First-principles data

TiRhAs [F-43m]
functional: PET-OMAD-S+D3(BJ) (machine-learned potential)
bulk modulus K: 167 GPa

Hf₂FeCoAl₈ [I4/mmm]
functional: GGA-PBEsol
bulk modulus K: 123 GPa

HfAuIn [F-43m]
functional: GGA-PBEsol
bulk modulus K: 126 GPa

GaGeSb [P3̄m1]
functional: LDA
bulk modulus K: 58 GPa

BaCuIn [P6̄m2]
functional: HSE
bulk modulus K: 33 GPa

Yb₆LuScO₂ [Fm3̄m]
functional: MACE-MPA-0 (machine-learned potential)
bulk modulus K: 44 GPa

HfZr3N4Se2 [Cm]
functional: PET-OMat-S (machine-learned potential)
bulk modulus K: 143 GPa

Y₂Au₃Zn [R3̄m]
functional: GGA-PBEsol
bulk modulus K: 109 GPa

RhNiIn₂ [Fm3̄m]
functional: GGA-PBEsol
bulk modulus K: 155 GPa

V₃Ta₂TiC₆ [P4mm]
functional: SevenNet-0 (machine-learned potential)
bulk modulus K: 308 GPa

GePb₂Si₂C₄Sn [P1]
functional: GGA-PBEsol
bulk modulus K: 121 GPa

NaAg₂BiCl₆ [R3]
functional: PET-OMat-S (machine-learned potential)
bulk modulus K: 25 GPa

Sc₄PSb₃ [Cmmm]
functional: HSE
bulk modulus K: 78 GPa

AgRhPbS₄ [Imma]
functional: PET-OMAD-S (machine-learned potential)
bulk modulus K: 73 GPa

Hg4S3Te [R3m]
functional: Stillinger-Weber (force field)
bulk modulus K: 60 GPa

Mg₂Sc₆Fe₃Co [I4mm]
functional: GGA-PBEsol
bulk modulus K: 80 GPa

MgTaPt₂ [Pmm2]
functional: PET-OMAD-S (machine-learned potential)
bulk modulus K: 190 GPa

In₂AlNAs₂ [P3m1]
functional: GGA-PBEsol
bulk modulus K: 74 GPa

SrGa₂Al₄ [Cmmm]
functional: PET-OMAD-S (machine-learned potential)
bulk modulus K: 58 GPa

SrCa₃Ge₄ [Cm]
functional: GGA-PBEsol
bulk modulus K: 48 GPa

Hf2CoP [Amm2]
functional: SevenNet-0 (machine-learned potential)
bulk modulus K: 157 GPa

CaPtMnSi₂ [I4̄m2]
functional: HSE
bulk modulus K: 103 GPa

VTaCO [P6̄m2]
functional: GGA-PBEsol
bulk modulus K: 254 GPa

Sn₇Si₉ [R3m]
functional: PET-OMAD-S (machine-learned potential)
bulk modulus K: 59 GPa